At the DFT (PBEsol) level, the band of the bend of OH bonded to two Hf (the 2nd highest in wavenumber of 3 such; one mode per cell) at the reacting site after the step N-H* + MoO2Cl2 → N-MoO2Cl* + HCl on aminated monoclinic HfO2(001), with 3.8 bridging NH2 and 3.8 bridging OH per nm² (1.1 nm² cell) (remark: such values missed their lab check in r2SCAN+rVV10; the product may have lower forms) shows a harmonic frequency ω of 1219 1/cm.
At the DD-PBE0 on HSE06 geometries level, a substitutional Si impurity at the Al site neighboring a N vacancy defect in w-AlN (charge -3, spin 1/2, about Cs symmetry, nucleus: Al with 3 N at 1.91 to 1.93 Å and 1 Si at 2.33 Å, 2.33 Å from the atom with the most spin, mean of 2 alike) shows a ²⁷Al quadrupolar coupling constant of -7.21 MHz and a net unpaired spin inside the atomic Voronoi polyhedron of 0.102 electrons.
At the HSE06 on r2SCAN geometries level, an O atom (bonded to 2 Ga and 1 Zn; 3.25 Å from the defect) at an O vacancy with one H 3.7 Å away (charge -1; as H on metal; the missing O was bonded to 1 In, 1 Ga and 2 Zn; the metals nearest to the vacant site are Ga at 1.2 Å, Ga at 1.7 Å, Ga at 2.8 Å, Zn at 3.0 Å and In at 3.3 Å) in InGaZnO4 (amorphous, quench rate = 3 K/ps) (remark: such values missed their lab check; a learned potential made the glass; it may ionize in a larger cell; metals trap two of the electrons, and in HSE06 such forms are almost never as stable as charge +1) shows a ¹⁷O C_Q of 5.21 MHz.
At the r2SCAN meta-GGA level, P on Si's site in ZrSiO4 (space group I41/amd) (charge -1, atom: O with 1 P at 1.56 Å and 2 Zr at 2.22 to 2.26 Å, 1.6 Å from the defect) shows a ground-state q_Bader(O) of -1.47 e and a Δq_Bader(O) relative to the pristine bulk of 0.01 e.
According to HSE06-D3(BJ)//r2SCAN+rVV10 with a CCSD(T) cluster correction, the reaction O-H* + SiMe4 → O-SiMe3* + CH4 (first ligand exchange) on amorphous SiO2 with 4.1 OH per nm² (1.45 nm² cell) (remark: r2SCAN+rVV10 missed its lab check on barriers; one patch of a glass that a learned potential made; the reference surface relaxed to a lower form) has a largest minimum-to-saddle energy rise of 1.79 eV, a saddle-point energy relative to the reactant asymptote of 1.10 eV, a reverse barrier, largest rise from a minimum to a saddle of 2.96 eV and an overall activation energy (maximum energy increase from any state to any later state, including desorption) of 1.79 eV.
At the BEEF-vdW on rev-vdW-DF2 geometries level, an ordered monolayer of the thiol C4H10S (R-SH → RS* + H*, R = butyl, H* on a surface anion) on ZrO2(001) (monoclinic, clean surface) (2.48 × 10¹⁴ molecules/cm², 2 per cell) (remark: this kind of calculation missed its lab check; such changes were mostly too negative; the surface may rebuild to a lower form) shows a work function change upon coating (vacuum level shift, no band bending) of -0.67 eV.
At the HSE06 at r2SCAN's lattice level, a substitutional F impurity at the C site neighboring a Si vacancy defect in 4H-SiC (4H polytype, charge -2, C1 but nearly Cs symmetry, atom: the defect's F, with 1 Si as neighbours) shows an ωE (stiffest axis, all other atoms clamped) of 621 1/cm.
At the HSE06 hybrid DFT level, a substitutional Ga impurity at the Hf site neighboring a substitutional Y impurity at the Zr site in ordered Hf0.5Zr0.5O2 (space group Pc) (alloy with ordered site occupancies, energetically preferred defect structure taken separately for each charge) (remark: not checked against measurements) shows a lowest principal elastic dipole moment at charge 0 (positive sign: defect expands the lattice) of 6.2 eV, a P2 (q = 0), elastic dipole tensor eigenvalue with P1 ≤ P2 ≤ P3 (positive for expansion) of 13.7 eV and a maximum eigenvalue of the elastic dipole tensor Pij for q = 0 (positive = expansive) of 15.8 eV.
At the HSE06 hybrid DFT level, a substitutional N impurity at the O site neighboring an Al vacancy defect in theta-Al2O3 (charge -1, spin 1/2, on the Al site with 4 O at a mean 1.77 Å and the O site with 3 Al at a mean 1.79 Å, about C1 symmetry, nucleus: O with 4 Al at 1.90 to 1.95 Å, 2.59 Å from the atom with the most spin) (remark: this charge is never the stable one) shows a Fermi contact hyperfine coupling a_iso of ¹⁷O of -9.02 MHz, a uniaxial hyperfine constant b of the oxygen-17 nucleus (A∥ = a + 2b) of -3.38 MHz, an e²qQ/h for ¹⁷O of 2.74 MHz, a ηQ of 0.64, a net unpaired spin inside the atomic Voronoi polyhedron of 0.018 electrons and a PAW-sphere s spin population of the atom of 0.001 electrons.
At the HSE06-D3//r2SCAN+rVV10 level, W(CO)6 on the fully Si–CH3 terminated Si(111) surface (adsorbed as the whole molecule, 0.87 per square nanometre) (remark: not checked against measurements) shows an E_slab+ads − E_slab − E_ads,free of -0.38 eV.
At the DFT (PBEsol) level, the band of the C-H stretch of CH3 bonded to N (the 4th highest in wavenumber of 4 such; one mode per cell) at the reacting site after the step Ti(NMe2)4 → Ti(NMe2)3* + NMe2* on pristine Ru(0001) (1.0 nm² per periodic cell) (remark: the product may have lower forms) shows an average length of the stretching bonds of 1.130 Å.
At the HSE06 hybrid DFT level, Cd on Ga's site next to Ge on Ga's site in wurtzite GaN (space group P63mc) (charge +1, spin 1/2, about C1 symmetry, nucleus: Cd with 4 N at 2.13 to 2.27 Å, part of the defect, 2.27 Å from the atom with the most spin) (remark: the isotropic part lacks core polarization) shows an A_iso(¹¹¹Cd) of 449 MHz and an axial hyperfine parameter b of ¹¹¹Cd (defined by A∥ = a + 2b) of -48.3 MHz.